Calculations on the (112) surface of Ba2Nd2Cu2Ti2O11 [P4/mmm] (ending in Cu over O (out of TiO2), half a plane of Ba2O2, 2 O, TiO (out of TiO2) and Nd2O) with DFT-r2SCAN (remark: 4f levels left out) yield a calculated electronic band gap of the surface of 0.00 eV.

Calculations on the (001) surface of KNa2P3O9 [P-1, #2] (O-terminated, with 2 O beneath) with DFT-r2SCAN yield a calculated electronic band gap of the surface of 6.03 eV.

With DFT-r2SCAN, we obtain for the (0001) surface of BiHfSbO6 [P-31c, #163] (terminated by a half layer of Bi, with 3 O beneath) a calculated electronic band gap of the surface of 2.72 eV.

Calculations on the (11-20) surface of wurtzite manganese selenide (MnSe-terminated, with MnSe beneath) with DFT-r2SCAN yield a calculated electronic band gap of the surface of 2.28 eV.

Calculations on the (001) surface of MgAl4O7 [C2/c] (ending in O over 2 O) with DFT-r2SCAN yield a calculated electronic band gap of the surface of 3.79 eV.

Calculations on the (100) surface of In4AsP3 [P-43m, #215] (terminated by a half layer of AsP, with 2 In beneath) with r²SCAN+rVV10 yield a calculated electronic band gap of the surface of 0.81 eV.

Calculations on the (131) surface of nickel phosphorus triselenide [C2/m, #12] (P-terminated, with Ni2Se6 beneath) with r²SCAN+rVV10 yield a calculated electronic band gap of the surface of 0.48 eV.

With DFT-r2SCAN, we obtain for the (10-12) surface of lead chlorophosphate [P63/m, #176] (terminated by O (out of Pb2O), with a half layer of Pb2O2, O, a half layer of Pb2P2O2, a half layer of Pb2O2, 2 Pb (out of Pb2O) and O beneath) a calculated electronic band gap of the surface of 3.83 eV.

Calculations on the (01-12) surface of Ba2La2NiTe2O12 [R-3] (ending in LaO over O) with r²SCAN+U yield a calculated electronic band gap of the surface of 2.73 eV.

With r²SCAN+rVV10, we obtain for the (010) surface of Ba2BiAlS5 [Cmc21] (ending in S over S) a calculated electronic band gap of the surface of 1.69 eV.

With r²SCAN+rVV10, we obtain for the (001) surface of Ba5Sb4 [Cmce, #64] (terminated by 2 Ba, with Sb beneath) a calculated electronic band gap of the surface of 0.45 eV.

Calculations on the (110) surface of KF·2H2O [Pmc21, #26] (H-terminated, with 2 O beneath) with r²SCAN+rVV10 yield a calculated electronic band gap of the surface of 5.72 eV.

Calculations on the (001) surface of L-LiTa3O8 (O-terminated, with O beneath) with DFT-r2SCAN yield a calculated electronic band gap of the surface of 3.68 eV.

Calculations on the (001) surface of scheelite-type barium molybdate [I41/a, #88] (terminated by 2 O, with BaMo beneath) with DFT-r2SCAN yield a calculated electronic band gap of the surface of 4.40 eV.

Calculations on the (011) surface of silver metasilicate [P212121, #19] (terminated by a half layer of Ag, with Ag beneath) with DFT-r2SCAN yield a calculated electronic band gap of the surface of 1.01 eV.

With DFT-r2SCAN, we obtain for the (201) surface of okayamalite (Ca2SiB2O7) (terminated by 2 O, with O beneath) a calculated electronic band gap of the surface of 5.39 eV.

With DFT-r2SCAN, we obtain for the (10-10) surface of BaNb4O11 [P6322, #182] (terminated by a half layer of Nb2O2, with 2 O and 2 O beneath) a calculated electronic band gap of the surface of 2.92 eV.

Calculations on the (010) surface of C3H9F6N3O2V2 [P2221, #17] (terminated by 2 H, with HC2 (out of H4C2), a half layer of H, a half layer of N, a half layer of H, 2 N, 3 H (out of H4C2), 2 F, C and 2 F beneath) with r²SCAN+U+rVV10 yield a calculated electronic band gap of the surface of 2.53 eV.

With r²SCAN+rVV10, we obtain for the (110) surface of Ca6ZrSe8 [Fm-3m, #225] (terminated by a half layer of Se, with a half layer of Ca, a half layer of Se and Ca2ZrSe4 beneath) a calculated electronic band gap of the surface of 1.70 eV.

Calculations on the (100) surface of Gd2NCl3 [Pbcn, #60] (Cl-terminated, with Gd beneath) with DFT-r2SCAN yield a calculated electronic band gap of the surface of 3.63 eV.

Calculations on the (101) surface of cesium perrhenate [Pnma, #62] (O-terminated, with Cs beneath) with DFT-r2SCAN yield a calculated electronic band gap of the surface of 4.64 eV.

With DFT-r2SCAN, we obtain for the (100) surface of β-Gd2B4O9 (O-terminated, with a half layer of B, O, Gd, O and 3 O beneath) a calculated electronic band gap of the surface of 3.97 eV.

Calculations on the (001) surface of sodium hydroxide [P21/m, #11] (H-terminated, with O beneath) with r²SCAN+rVV10 yield a calculated electronic band gap of the surface of 3.41 eV.

Calculations on the (10-10) surface of 6H-perovskite Ba3MgSb2O9 (terminated by a half layer of Ba2Mg2, with O beneath) with DFT-r2SCAN yield a calculated electronic band gap of the surface of 3.08 eV.

Calculations on the (110) surface of fergusonite lanthanum niobate (La-terminated, with O beneath) with DFT-r2SCAN yield a calculated electronic band gap of the surface of 4.32 eV.

With DFT-r2SCAN, we obtain for the (110) surface of half-Heusler TaCoSn [F-43m] (ending in TaCoSn over TaCoSn) a calculated electronic band gap of the surface of 0.16 eV.

Calculations on the (111) surface of lead sulfide [Cmcm, #63] (PbS-terminated, with PbS beneath) with r²SCAN+rVV10 yield a calculated electronic band gap of the surface of 1.33 eV.

With DFT-r2SCAN, we obtain for the (001) surface of BaAg2SnS4 [I222, #23] (Ag-terminated, with 2 S beneath) a calculated electronic band gap of the surface of 0.82 eV.

Calculations on the (0001) surface of 1T-SnSe2 [P-3m1] (ending in Se over Sn) with r²SCAN+rVV10 yield a calculated electronic band gap of the surface of 0.90 eV.

With DFT-r2SCAN, we obtain for the (010) surface of Ba5SrO6 [C2/m, #12] (Ba2O2-terminated, with BaSrO2 beneath) a calculated electronic band gap of the surface of 2.00 eV.

With r²SCAN+U, we obtain for the (112) surface of MnVO4 [Imma, #74] (terminated by a half layer of O, with a half layer of Mn, a half layer of O and O beneath) a calculated electronic band gap of the surface of 1.03 eV.

With r²SCAN+rVV10, we obtain for the (116) surface of AgIn2SbTe2 [I-4m2, #119] (AgIn2SbTe2-terminated, with AgIn2SbTe2 beneath) a calculated electronic band gap of the surface of 0.12 eV.